Simulation summary

| Compound | Symmetry | Case | Method | Result |
|---|---|---|---|---|
| cubic BaSnF6 | Fm-3m, cubic | - | G0W0+BSE | electron–hole binding energy of the lowest direct excitonic state 3.338 eV; optical gap (lowest bright exciton) 7.878 eV; refractive index n at 589 nm with electron-hole interaction 1.354 |
| gamma-glycine (C2H5NO2) | - | - | HSE06+BSE | electron–hole binding energy of the lowest direct excitonic state 3.398 eV; optical gap (lowest bright exciton) 5.940 eV; refractive index n at 589 nm with electron-hole interaction 1.662 |
| monoclinic C2H8FN4O4P | Cc, monoclinic | uniaxial strain ∥ [001]: -2.4%, transverse dimensions constant | HSE06+BSE | electron–hole binding energy of the lowest direct excitonic state 2.950 eV; optical gap (lowest bright exciton) 4.830 eV; refractive index n at 589 nm with electron-hole interaction 1.705 |
| trigonal Ca2MgO3 | P-3m1, trigonal | - | G0W0+BSE | electron–hole binding energy of the lowest direct excitonic state 0.898 eV; refractive index n at 589 nm with electron-hole interaction 1.852 |